We ran r2SCAN on an In atom (bonded to 5 O at 2.04 to 2.32 Å) in am-InGaZnO4 (defect-free, quenched sample 1) (remark: such values missed their lab check, which had only other elements; a learned potential made the glass) and found that its ¹¹⁵In quadrupole coupling C_Q (eQV_zz/h) is 269 MHz and its quadrupole asymmetry parameter η is 0.26.
We ran HISS on O at an interstitial site in amorphous In-Ga-Zn oxide (In:Ga:Zn = 1:2:1 at. ratio) (at a site where it rests at charge 0 as a peroxide ion, with O bonded to In at 2.11 Å, Zn at 2.11 Å, and O bonded to Ga at 1.85 Å, In at 2.32 Å) (remark: a learned potential made the glass; not checked against measurements, and a related check on crystals missed; one site in one model) and found that its (0/2−) charge transition level below the CBM is 1.85 eV and its (0/2−) charge transition level above the VBM is 1.97 eV.
When HCl adsorbed on bare bixbyite In2O3(111) (coverage 0.56 per nm², intact) is calculated with r²SCAN+rVV10 (remark: at best metastable, as a reacted form is lower in r2SCAN+rVV10), the total Bader charge summed over the adsorbate atoms, net of nuclear charge is 0.02 e and the ΔE_vac on adsorption is -0.16 eV.
When the reaction Ru(cymene)(chd)* + O* → Ru(cymene)* + cyclo[CH(O)CH2CH2CHCHCH]* on Ru(10-15) (chd: 1,3-cyclohexadiene, cymene: p-cymene) is calculated with rev-vdW-DF2 (remark: the barrier may be far too high, as the path may not begin at the reactant's lowest pose), the ruthenium-carbon distance in the activated complex (bond being broken) is 2.61 Å, the C-O separation at the saddle point for the nascent bond is 2.00 Å, the magnitude of the TS imaginary frequency with the slab atoms held fixed is 383 1/cm, the q_ads(TS), net Bader charge is -1.13 e and the ΔZPE‡ (forward) is -0.09 eV.
When F_O in the TiN(001)–m-HfO2(010)–TiN(001) capacitor stack with 7.5 surplus O per nm² (7.4 Å from the electrode's outer plane at interface 1, in the monoclinic HfO2, at a site bonded to 3 Hf, 9.4×10¹³ per cm²) is calculated with r2SCAN (remark: one site in one model), the stable charge state for EF at the electrode Fermi level is 1 e, the defect-induced gain in Bader electrons of the electrode is 0.35, the Bader charge on F is -0.81 e and the F–Hf bond length, the shortest bond of the F atom is 2.16 Å.
We ran LDA on r²SCAN+rVV10 geometries on a free-standing (111) film of 5 cation layers cut from cubic P-43m ZrO2 (at -6% biaxial strain, bare, held to its symmetry) (remark: not checked against measurements; includes the effect of the field from its faces' net charge; keeps its phase only while its symmetry is held) and found that its slab excess energy over the equally strained bulk, divided by the combined area of both faces is 0.829 J/m2 and its energy with respect to strain-free monoclinic bulk (P21/c) is 415.1 meV per cation.
When a Ga atom (with a share of the trapped electrons; neighbours O at 1.88, 1.92 and 2.00 Å; nearest metal In at 2.82 Å; 1.39 Å from the defect) at an O vacancy (charge 0; the missing O was bonded to 1 In, 1 Ga and 1 Zn; nearest metals Ga at 1.4 Å, In at 1.8 Å, Zn at 2.5 Å, In at 3.5 Å and In at 3.5 Å) in amorphous 1:1:4 indium-gallium-zinc oxide is calculated with HSE06 on r²SCAN geometries (remark: such values missed their lab check; a learned potential made the glass), the ⁷¹Ga quadrupole coupling constant (C_Q) is 22.0 MHz and the quadrupole asymmetry parameter η is 0.41.
We ran transition-state theory on r²SCAN+rVV10 on the reaction Ta(NMe2)5 → Ta(NMe2)4* + NMe2* (Ta(NMe2)5 = pentakis(dimethylamido)tantalum) at a full inhibitor layer of acetylacetone (enol) (bound by Hacac → C5H7O2* + ½ H2; 2.7 per nm²), less one molecule per cell, on clean W(110) (1.48 nm² cell, gas at 10 Pa) (remark: not checked against measurements; a product has no bond to the surface, and might desorb; the product can fall back, so it assumes a further step that takes 1 s; with estimated vibrations) and found that its log10 of the site-normalized net reaction rate in s⁻¹ at 150 °C, with competing channels neglected is -9.4, its log10 of the site-normalized net reaction rate in s⁻¹ at 250 °C, with competing channels neglected is -9.2 and its log10 of the site-normalized net reaction rate in s⁻¹ at 350 °C, with competing channels neglected is -10.4.